Task: estimate the vdW-DF2 result for a 2D form of PbO [Pmn2₁, #31] (number of layers: 4).
Answer: ionization potential 4.59 eV

Task: estimate the HSE06@PBE result for SnSiO₄ (100) [P4̄2₁m, #113] (8.9-Å-thick slab).
Answer: ionization potential 8.97 eV

Q: What does GGA-PBEsol give for the (010) surface of InAlGa2P4 [Cm] (7.9 Å film)?
A: The ionization potential is 5.57 eV.

Task: estimate the LDA result for the (100) surface of Ga3PAsSb [Imm2] (4.0 Å film).
Answer: ionization potential 4.88 eV